First-principles data

gas-phase ion-pair formation e⁻ + MoO2(Me-amd) → MoO2⁻ + Me-amd⁺ (rearranged) + e⁻, Me-amd: N,N'-dimethylacetamidinato by ωB97M-V//ωB97X-D3(BJ) (remark: not checked against measurements) => thermochemical threshold energy at 0 K 11.18 eV
the reaction SiCl2OC(CH3)(CHC(CH3)(O))* → SiClOC(CH3)(CHC(CH3)(O))* + Cl* on Ru/Si-terminated CsCl-type RuSi(110) by optB88-vdW//rev-vdW-DF2 (remark: the same calculation in rev-vdW-DF2 missed its lab check; the saddle has no imaginary mode on a rigid slab) => activation barrier from the adsorbed reactant 0.66 eV
amorphous In-Ga-Zn oxide (In:Ga:Zn = 1:1:2), H atom (of a hydroxyl; nearest O at 0.988 and 1.95 Å; its O has Zn at 2.03 Å (which has 4 O), Zn at 2.07 Å (4 O), In at 2.27 Å (6 O)) at interstitial H (charge +1; as a hydroxyl; nearest metals Zn at 2.2 Å, Zn at 2.5 Å, Zn at 2.5 Å, In at 2.7 Å and Zn at 3.1 Å) by r2SCAN meta-GGA (remark: such values missed their lab check, which had only other elements; a learned potential made the glass) => quadrupole coupling C_Q of ²H 0.231 MHz, field-gradient asymmetry η 0.03
a-Ta2O5 with an OH site density of 4.7 sites/nm², reaction HfCp(OMe)3 → HfC8H14O3(H)* (in which the surface's O-H bond parts, with what it took from the surface in brackets; HfCp(OMe)3 = (cyclopentadienyl)trimethoxohafnium), slab cell with a surface area of 1.27 nm² by r2SCAN+rVV10 (remark: this method missed its lab check on barriers; from a constrained structure, not a true saddle; includes a rearrangement of the surface; one patch of a glass that a learned potential made; the slab has a lower form) => activation barrier (from the adsorbed state) 0.23 eV
zb-Al0.67Sc0.33N:B with B on 12.5% of cation sites, 0 GPa, Al26Sc16B6N48 quasirandom supercell, single configuration by r2SCAN+rVV10 (remark: not checked against measurements) => energy relative to the wurtzite phase 146.6 meV per formula unit
α-quartz silica, F_i–C_O, charge 0, spin 1/2, about C1 symmetry, nucleus: Si with 3 O at 1.61 Å and 1 C at 1.82 Å, 1.82 Å from the atom with the most spin, mean of 2 alike by HSE06 hybrid DFT => net spin on the atom (in its Voronoi cell) 0.019 electrons, net s spin on the atom (in its PAW sphere) -0.005 electrons, net p spin on the atom (in its PAW sphere) -0.004 electrons, net d spin on the atom (in its PAW sphere) 0.009 electrons
layered hexagonal (held flat) ZnO with Mg on 50% of the cation sites, clamped to the wurtzite phase's (0001) plane at 0% biaxial strain, one quasi-random Zn24Mg24O48 cell by r2SCAN+rVV10 => volume per cation site 20.93 Å³, c/a ratio 1.412, mean in-plane stress (positive if tensile) -22.6 GPa
aqueous half-reaction [VCl(H2O)5]²⁺ + e⁻ ⇌ [VCl(H2O)5]⁺ by ωB97M-V/SMD//B3LYP-D4 with 12 explicit outer waters (remark: the method's mean absolute error on like measurements is 0.19 V) => standard reduction potential vs SHE -0.07 V
a-MoO3 with 4.1 OH/nm² (Mo native oxide model), reaction MoCl5 → MoCl4* + Cl* at a full inhibitor layer of 3-hexyne (bound by hexyne + H* → C6H11*; 2.7 per nm²), less one molecule per cell,, 1.46 nm² slab cell, gas phase at 10 Pa by transition-state theory on optB88-vdW//r2SCAN+rVV10 (remark: not checked against measurements; a product has no bond to the surface, and might desorb; one patch of a glass that a learned potential made; the product can fall back, so it assumes a further step that takes 1 s; the top may be a constrained point on the way into the layer; with estimated vibrations) => log10 of the net rate per site in s⁻¹, ignoring competing reactions (250 °C) 1.8, log10 of the net rate per site in s⁻¹, ignoring competing reactions (400 °C) -1.9, log10 of the net rate per site in s⁻¹, ignoring competing reactions (550 °C) -4.3
clean Ir(111), Si atom (in C2H6ClSi; bonded to 2 C and Cl, and to Ir of the surface) of reacted SiMe2Cl2 (split into C2H6ClSi (on Ir) and Cl (on Ir)), at a coverage of 0.98/nm² by r2SCAN on r2SCAN+rVV10 geometries (remark: other products may be lower) => Bader charge of Si (ground state) 2.47 e, Bader charge of Si (with the core hole, counting its charge) 1.35 e, adsorbate's gain of Bader electrons with the core hole (which overstates the charge transfer) 1.23
one Pd atom on free-standing monolayer 1H-MoSe2 with one Se vacancy in the upper face by HSE06+rVV10 on r2SCAN+rVV10 geometries (remark: not checked against measurements) => barrier to pass through the sheet from where it lands (from above) 4.75 eV, barrier to pass through the sheet from where it lands (from below) 2.56 eV
B31 nickel monosilicide, r2SCAN-relaxed structure, b < a < c by HSE06 + Boltzmann transport with a constant mean free path (remark: the same calculation in r2SCAN missed its lab check) => ordinary weak-field Hall coefficient at 295 K (negative if electron-like) (field along a) 0.689 ×10⁻¹⁰ m³/C, ordinary weak-field Hall coefficient at 295 K (negative if electron-like) (field along b) -3.81 ×10⁻¹⁰ m³/C, ordinary weak-field Hall coefficient at 295 K (negative if electron-like) (field along c) 0.328 ×10⁻¹⁰ m³/C, ordinary weak-field Hall coefficient at 295 K (negative if electron-like) (averaged over directions) -0.931 ×10⁻¹⁰ m³/C
isolated Cu atom on TiN(111) capped with a complete layer of O on the lattice sites of the next N layer by RPBE (remark: the same calculation in r2SCAN+rVV10 missed its lab check on barriers; an idealized termination) => hopping diffusion barrier in the easiest direction 0.053 eV
InGaZnO4 (amorphous, low density, 5.53 g/cm³), O atom (neighbours Ga at 1.77 Å (which has 3 O), In at 2.18 Å (5 O), In at 2.21 Å (5 O); 2.66 Å from the defect) at an O vacancy (charge +2; the missing O was bonded to 1 In, 1 Ga and 2 Zn; nearest metals Ga at 2.4 Å, In at 2.5 Å, Zn at 2.5 Å, Zn at 2.8 Å and Ga at 3.2 Å) by LAK ΔSCF on r2SCAN geometries (remark: not checked against measurements; a learned potential made the glass; without the cell's charged background, about 0.2 eV higher per unit of positive charge) => core-level O 1s binding-energy shift (relative to its element's mean in the defect-free film) 0.37 eV
NiB (Cmcm), r2SCAN structure, axes a < c < b by LAK + Boltzmann transport with a constant mean free path (remark: not checked against measurements) => transverse orbital magnetoresistance Δρ/ρ (averaged over three axes, with field times mean free path at 100 T nm) 0.72 %, transverse orbital magnetoresistance Δρ/ρ (averaged over three axes, with field times mean free path at 1000 T nm) 20 %, longitudinal orbital magnetoresistance Δρ/ρ (averaged over three axes, with field times mean free path at 100 T nm) 0.65 %, longitudinal orbital magnetoresistance Δρ/ρ (averaged over three axes, with field times mean free path at 1000 T nm) 13 %
Si(100)-(2×1), with one H on each dimer atom, one impact of a neutral 25 eV Ar atom, incident along the normal, on a line that passes 1.92 Å from Si 1.2 Å below the top and 0.14 Å from Si 2.5 Å below the top, slab at 0 K by r2SCAN molecular dynamics (remark: the slab is thin for this impact; one trajectory, not a mean) => greatest depth of the Ar (below the host's highest atom, negative above it) 3.83 Å